Computed values

According to HSE06, the (10-10) surface of InBiO2 [R-3m] (8.7 Å film) has a N(E) within ~0.2 eV of E_F of 0.155 states/eV per atom.
At the PBEsol level, MnRuCoGa [F-43m] shows a N(E) within ~0.2 eV of E_F of 0.913 states/eV per atom, a mean Fermi velocity ⟨v_F⟩ of 1.384 10⁵ m/s, a spin polarisation near the Fermi level of 90.48 %, an arithmetic mean of the Voigt and Reuss shear moduli of 71.40 GPa, a Young's modulus E in the Hill approximation of 194.2 GPa and an elastic modulus C11 of 261.4 GPa.
According to r²SCAN, a TiMnRhCo(110) slab [F-43m] (6.3 Å film) (remark: doubtful) has a N(E) within ~0.2 eV of E_F of 0.579 states/eV per atom, a spin polarisation near the Fermi level of -41.66 % and a largest on-site spin moment of 3.956 Bohr magnetons.
At the r²SCAN level, Ir3Zn [Imm2] shows a N(E) within ~0.2 eV of E_F of 0.456 states/eV per atom and a mean Fermi velocity ⟨v_F⟩ of 5.596 10⁵ m/s.
According to PBEsol, La4RuZn2 [C2/m] has a N(E) within ~0.2 eV of E_F of 0.929 states/eV per atom, an arithmetic mean of the Voigt and Reuss shear moduli of 16.54 GPa, a Young's modulus E in the Hill approximation of 44.99 GPa, a VRH Poisson's ratio of 0.360, a v_L (polycrystal) of 3.163 km/s and a transverse sound velocity v_t of the polycrystalline aggregate of 1.480 km/s.
According to HSE06, the (10-11) surface of ScCr6Ge6 [P6/mmm] (11.5 Å film) (remark: doubtful: the cells may be in different spin or electronic states, so their differences needn't come from the stated change) has a N(E) within ~0.2 eV of E_F of 0.399 states/eV per atom.
According to r2SCAN+D3(BJ)-ATM, a Ca5Au2(001) slab [C2/c] (7.6 Å film) has a N(E) within ~0.2 eV of E_F of 0.707 states/eV per atom.
At the HSE06 level, a PtNiO2(11-20) slab [R-3m] (7.1 Å film) (remark: not the ground state) shows a N(E) within ~0.2 eV of E_F of 0.199 states/eV per atom and a largest on-site spin moment of 1.526 Bohr magnetons.
According to HSE12, a BaIr4Ge6(001) slab [I-42m] (9.0 Å film) has a N(E) within ~0.2 eV of E_F of 0.263 states/eV per atom.
According to vdW-DF-C09, a Co3Al2B2(100) slab [Cmmm] (4.4 Å film) has a N(E) within ~0.2 eV of E_F of 0.926 states/eV per atom, a spin polarisation near the Fermi level of -21.46 % and a largest on-site spin moment of 1.150 Bohr magnetons.
At the HSE03 level, the (100) surface of Ag4Al3 [Immm] (7.6 Å film) shows a N(E) within ~0.2 eV of E_F of 0.259 states/eV per atom.
At the r2SCAN+SOC level, the (100) surface of CaRuCuSi2 [I-4m2] (9.9 Å film) shows a N(E) within ~0.2 eV of E_F of 0.481 states/eV per atom.